First-principles data

| Compound | Space group | Case | Theory | Result |
|---|---|---|---|---|
| InGaB2P4 | Amm2 | - | DFT-r2SCAN | lowest optical-branch frequency at the BZ center (negative for an imaginary mode) 64.71 cm-1 |
| GaInCu2O4 | #12 | - | DFT-PBEsol | lowest optical-branch frequency at the BZ center (negative for an imaginary mode) 94.22 cm-1 |
| SiSn | #186 | -2% biaxial strain parallel to (0001) | DFT-PBEsol | lowest optical-branch frequency at the BZ center (negative for an imaginary mode) 28.14 cm-1 |
| InSc3O6 | #164 | - | SevenNet-l3i5 (machine-learned potential) | lowest optical-branch frequency at the BZ center (negative for an imaginary mode) 73.24 cm-1 |
| BeMgGe2P4 | #82 | - | PET-OMAD-S (machine-learned potential) | lowest optical-branch frequency at the BZ center (negative for an imaginary mode) 110.1 cm-1 |
| MoMgO4 | #88 | - | DFT-r2SCAN | lowest optical-branch frequency at the BZ center (negative for an imaginary mode) 100.7 cm-1 |
| MoMnTa8 | #2 | pressurized to 2.5 GPa | DFT-PBEsol | lowest optical-branch frequency at the BZ center (negative for an imaginary mode) 110.0 cm-1 |
| PbCdSnS3 | P3m1 | -0.75% biaxial strain in the (0001) plane | DFT-PBEsol | lowest optical-branch frequency at the BZ center (negative for an imaginary mode) 55.73 cm-1 |
| NbVGe4 | #12 | - | DFT-r2SCAN | lowest optical-branch frequency at the BZ center (negative for an imaginary mode) 128.8 cm-1 |
| Al3ZnZr2 | #166 | - | PET-MAD-S 1.6 (machine-learned potential) | lowest optical-branch frequency at the BZ center (negative for an imaginary mode) 125.8 cm-1 |
| InSb3Se2Te4 | #160 | - | rVV10 | lowest optical-branch frequency at the BZ center (negative for an imaginary mode) 18.58 cm-1 |
| Rb2SCl6 | #225 | -0.5% axial strain in the [111] direction | DFT-PBEsol | lowest optical-branch frequency at the BZ center (negative for an imaginary mode) 53.34 cm-1; average high-frequency dielectric constant 3.751; n_∞ (orientational average) 1.937; optical anisotropy Δn (n_e − n_o) 0.006 |
| Ga4N3Sb | #156 | - | DFT-r2SCAN | lowest optical-branch frequency at the BZ center (negative for an imaginary mode) 39.58 cm-1 |
| Cu2PtCa | #160 | - | DFT-HSE06 | lowest optical-branch frequency at the BZ center (negative for an imaginary mode) 72.92 cm-1 |
| antiferrodistortive TiSrO3 | - | sheared by +1.2% between the [110] and [001] axes | DFT-HSE06 | lowest optical-branch frequency at the BZ center (negative for an imaginary mode) -109.4 cm-1 |
| La2Se3 | P-3m1 | - | DFT-PBEsol | lowest optical-branch frequency at the BZ center (negative for an imaginary mode) 67.97 cm-1; average high-frequency dielectric constant 8.502; n_∞ (orientational average) 2.916; optical anisotropy Δn (n_e − n_o) -0.013 |
| PNO2F6 | Cmmm | at 1 GPa | r²SCAN+D3(BJ) | lowest optical-branch frequency at the BZ center (negative for an imaginary mode) 13.03 cm-1 |
| Zn6CdS7 | #160 | - | DFT-r2SCAN | lowest optical-branch frequency at the BZ center (negative for an imaginary mode) 31.74 cm-1 |
| Al4CuAg2Ir | #156 | -0.8% axial strain in the [11-20] direction | DFT-r2SCAN | lowest optical-branch frequency at the BZ center (negative for an imaginary mode) 43.50 cm-1 |
| Cd3SrS4 | #123 | - | DFT-PBEsol | lowest optical-branch frequency at the BZ center (negative for an imaginary mode) 33.97 cm-1 |
| Ti3WSi2Ge2 | #47 | - | MACE-MPA-0 (machine-learned potential) | lowest optical-branch frequency at the BZ center (negative for an imaginary mode) -72.73 cm-1 |
| SnNi3N | #221 | - | vdW-DF3-opt2 | lowest optical-branch frequency at the BZ center (negative for an imaginary mode) -49.20 cm-1 |
| Tl2MgSiTe4 | #121 | - | PET-OMat-S (machine-learned potential) | lowest optical-branch frequency at the BZ center (negative for an imaginary mode) 16.26 cm-1 |
| ZnCuAg2 | #99 | - | DFT-PBEsol | lowest optical-branch frequency at the BZ center (negative for an imaginary mode) 102.0 cm-1 |